Simulation summary

* Fm-3m NdSb(100)/Pm-3m RbAu(100) interface: r²SCAN+rVV10 shortest distance across 2.81 Å, interface dipole -0.28 eV
* Fm-3m ThN(111)/R-3m Al4C3(0001) interface: r²SCAN+rVV10 shortest distance across 2.74 Å, interface dipole 0.80 eV
* P4/mmm TaRu(101) on F-43m GaP(110): r²SCAN+rVV10 shortest distance across 2.41 Å, interface dipole 0.26 eV
* Pm-3m ScRh3(110) on Ia-3 Dy2O3(110): r²SCAN+rVV10 shortest distance across 2.06 Å, interface dipole 1.82 eV
* P4/mcc NbTe4(100) on Fd-3m C(111): r²SCAN+rVV10 shortest distance across 2.20 Å
* Pm-3m MgAu(110)/Cm InGa3N4(010) [wurtzite (11-20)] interface: r²SCAN+rVV10 shortest distance across 1.98 Å, interface dipole -0.77 eV
* I41/amd Sn(100) on Pmn21 Te2SO7(110): r²SCAN+rVV10 shortest distance across 2.13 Å, interface dipole -1.27 eV
* Pbcn V2C(110) on F-43m ZnTe(110): r²SCAN+rVV10 shortest distance across 2.50 Å, interface dipole -0.60 eV
* P4/nmm ZrSiS(001)/I4/mmm Ca4As2O(001) interface: r²SCAN+rVV10 shortest distance across 2.78 Å, interface dipole 1.29 eV
* P-3m1 Ti2O(10-10)/P4_2/mnm NiF2(100) interface: r²SCAN+rVV10 shortest distance across 1.90 Å, interface dipole -2.38 eV
* Fm-3m TaC(100)/P-3m1 BaMg2P2(0001) interface: r²SCAN+rVV10 shortest distance across 2.34 Å, interface dipole 0.41 eV
* Pm-3m CoGa(111) on P63mc CdS(10-10): r²SCAN+rVV10 shortest distance across 2.14 Å, interface dipole -0.47 eV
* Fm-3m LaSb(100)/Pbam Ca2SnO4(101) interface: r²SCAN+rVV10 shortest distance across 2.28 Å, interface dipole 1.26 eV
* Pbcn W2C(010) on P63/mmc LiNbO2(0001): r²SCAN+rVV10 shortest distance across 2.08 Å, interface dipole 2.75 eV
* I-4 Ni3P(100)/Pm-3m RbCaF3(100) interface: r²SCAN+rVV10 shortest distance across 1.98 Å, interface dipole 2.04 eV
* P6_3/mmc PtSb(10-10)/P4_12_12 SiO2(100) interface: r²SCAN+rVV10 shortest distance across 1.98 Å